DFT results

[r²SCAN ΔSCF] monoclinic HfO2, complex formed by a Cu interstitial and a N atom occupying an O lattice site, charge +2, on the O site with 3 Hf at 2.04 to 2.14 Å, atom: Cu with 1 N at 1.84 Å, 3 O at 1.84 to 1.89 Å and 2 Hf at 2.56 Å, part of the defect (remark: such values missed their lab check, which had only other elements; less sure, as charge may have moved towards the hole): ΔEB(Cu 2p) relative to Cu_Hf (q = -3) = 5.80 eV, final-state relaxation contribution to the Cu 2p BE shift (reference: Cu on the Hf sublattice at charge -3) = -1.94 eV